B19 MoPt, -1% uniaxial strain along [001] by DFT-PBEsol -> volume per atom 14.8 A^3/atom
InGa3P3Sb (P3m1) by DFT (LDA) -> volume per atom 22.9 A^3/atom